Simulation summary

Crystal	Space group	Theory	Vzz at the Ti nucleus [×10²¹ V/m²]	(Vxx − Vyy)/Vzz at the Ti site	Ti NQCC (absolute value) [MHz]	Maximum titanium nuclear quadrupole resonance (NQR) frequency [MHz]	Vzz at the V nucleus [×10²¹ V/m²]	(Vxx − Vyy)/Vzz at the V site
Mo₆VTi	P4/mmm, #123	r²SCAN	0.31	0.00	1.83	0.393	-0.29	0.00